First-principles data

Compound  Space group  System  Functional  Remark  Work function [eV]
LiRuO3  R-3c  (11-20) surface, 7.6 Å film  PBEsol  -  5.63
Al$_{3}$Cu$_{8}$(100) surface  C2/m  d$_{slab}$ = 8.0 Å  LDA  -  4.71
Ga$_{3}$NiBa(100) surface  I4mm  d$_{slab}$ = 6.6 Å  GAM  -  3.17
YCoGe2  Cmcm  (100) surface, 6.1 Å film  LDA  -  3.99
Al$_{5}$Ti(100) surface  C2/m  d$_{slab}$ = 11.7 Å  vdW-DF-cx  -  4.11
MgBa$_{5}$(110) surface  P4/mmm  d$_{slab}$ = 12.3 Å  r²SCAN+D3(BJ)  -  2.35
SrAu5Zn  -  (100) film, about 11 Å thick, with Pd for the outermost Au  HSE06  -  4.00
La6In2Sb  P-62m  (10-10) surface, 22.6 Å film  r2SCAN  -  2.89
Al$_{3}$Ga$_{2}$O$_{8}$(100) surface  C2/m  d$_{slab}$ = 9.0 Å  r²SCAN+D3(BJ)  -  7.09
CuPdIrTi(110) surface  F$\bar{4}$3m  d$_{slab}$ = 6.4 Å  r²SCAN+SOC  -  4.64
ScSnO2  R-3m  (11-20) surface, 8.0 Å film  PBEsol  doubtful  3.42
VMoW$_{2}$O$_{8}$(010) surface  Cmmm  d$_{slab}$ = 6.8 Å  WC  doubtful  5.40
ZnYMg(10$\bar{1}$0) surface  P$\bar{6}$2m  d$_{slab}$ = 12.9 Å  PBEsol  -  3.18
ordered Hf$_{0.2}$Ti$_{0.8}$N(110) surface  I4/mmm  d$_{slab}$ = 8.6 Å  r2SCAN  -  2.43
Zn$_{2}$AgAu$_{2}$Sr(10$\bar{1}$0) surface  P$\bar{3}$m1  d$_{slab}$ = 11.6 Å  MS-B86bl  -  3.83
NiRu$_{4}$Y$_{5}$(110) surface  P4/mmm  d$_{slab}$ = 4.8 Å  HISS  -  2.86